First-principles data

orthorhombic calcium manganese technetium oxide (CaMnTc2O6) [Pmn21, No. 31] by r2SCAN+U -> calculated least direct gap 1.35 eV
tetragonal strontium actinium iron oxide (Sr2Ac2Fe4O11) [P4/mmm, No. 123] by r2SCAN -> calculated least direct gap 1.10 eV
tetragonal Ag2KPSe4 [I-42m, No. 121] by HSE06 -> calculated least direct gap 1.59 eV
SrZnCl4 [I41/a] by r2SCAN -> calculated least direct gap 5.18 eV